Calculated properties

bis(thiourea) cadmium thiocyanate (Cd(CH4N2S)2(SCN)2) [P-1, triclinic]
functional: r2SCAN+rVV10
zz component of the Cd electric-field-gradient tensor in its principal axis system: -7.41 ×10²¹ V/m²
cadmium electric field gradient (EFG) asymmetry parameter: 0.52

LaMg2Sb2 [I4/mmm, tetragonal]
functional: r2SCAN+rVV10
electronic DOS at the Fermi energy: 0.33 per eV per atom

RbClF4 [I4/mcm, tetragonal]
functional: r2SCAN
theoretical band-gap energy: 4.05 eV

RbLaGe(CN2)4 [I-4, tetragonal]
functional: r2SCAN
electron band mass: 1.30 m_e